First-principles data

crystal	space group	case	functional	remark	result
(10$\bar{1}$0)-oriented CaCuSn surface	No. 189	19.1 Å film	PBEsol	-	calculated band gap 0.00 eV
A15 Nb3Ge	Pm-3n	Li substituting for Nb, 1 in 24	SOGGA	-	substitutional energy 0.79 eV
Fe$_{3}$Co$_{5}$Pt	No. 44	-	PBEsol	-	net magnetic moment μ 1.77 μB/atom
Co$_{3}$CuAl$_{2}$	No. 99	-	HISS	doubtful: the run may have ended in a false, metastable or unconverged electronic or spin state	density of electronic states g(E) within roughly 0.4 eV on either side of the Fermi level 0.227 states/eV per atom; electron spin polarization in an energy window around E$_{F}$ -6.63 %
(100)-oriented perovskite YGaO$_{3}$ surface	No. 62	5.5 Å film	PBEsol	-	surface formation energy 1.31 J m-2
Y$_{2}$NiAs$_{2}$	No. 194	-	PBEsol	-	enthalpy of formation -1.30 eV/atom
NiRh$_{3}$Al$_{8}$	No. 221	-	PBEsol	-	density of electronic states g(E) within roughly 0.4 eV on either side of the Fermi level 0.452 states/eV per atom; ω$_{max}$(Γ) of the simulation cell 343.7 1/cm; ΔE$_{mix}$ vs. Fm$\bar{3}$m RhAl$_{2}$ and Fm$\bar{3}$m NiAl$_{2}$ 6.139 meV/atom
Ca$_{2}$BeN$_{2}$	No. 139	O on the N site, 1 in 10	SCAN+rVV10	-	substitutional energy -2.44 eV
MgMn2O4	Fddd	Ti substituting for Mn, 1 in 8	r²SCAN	-	unit-cell parameter a 8.117 Å; b-axis lattice constant 8.238 Å; c-axis lattice parameter 9.128 Å; mean dopant–neighbour distance over the 4 closest atoms 1.962 Å; volume change per atom 0.428 %
Mg$_{3}$Ni$_{2}$Ga	No. 227	Si on the Ga site, 1 in 4	LDA	-	density of electronic states g(E) within roughly 0.4 eV on either side of the Fermi level 0.440 states/eV per atom
Hf$_{2}$TiNi$_{4}$Ge$_{4}$	No. 71	-	r²SCAN	-	unit-cell parameter a 3.878 Å; b-axis lattice constant 6.413 Å; c-axis lattice parameter 12.74 Å
Zr$_{3}$Co$_{2}$PtAl$_{3}$	No. 189	Ru on the Co site, 1 in 6	SevenNet-0 (machine-learned potential)	-	substitutional energy -0.44 eV
FeNbF$_{6}$	No. 225	neutral Nb vacancy, 32-atom cell	r2SCAN+rVV10	doubtful: the run may have ended in a false, metastable or unconverged electronic or spin state	density of electronic states g(E) within roughly 0.4 eV on either side of the Fermi level 0.269 states/eV per atom; electron spin polarization in an energy window around E$_{F}$ -99.48 %
(010)-oriented AgCo$_{2}$NiF$_{8}$ surface	No. 65	10.2 Å film	r2SCAN+rVV10	not the ground state	work function 6.52 eV
1T-vanadium disulfide	-	Te on the vanadium site, 11.1% Te	rVV10	-	unit-cell parameter a 3.327 Å; c-axis lattice parameter 5.756 Å; mean dopant–neighbour distance over the 6 closest atoms 2.530 Å; volume change per atom 4.182 %
YRh$_{2}$Zn$_{3}$	No. 191	Ru on the Rh site, 1 in 12	r2SCAN-L	-	density of electronic states g(E) within roughly 0.4 eV on either side of the Fermi level 0.653 states/eV per atom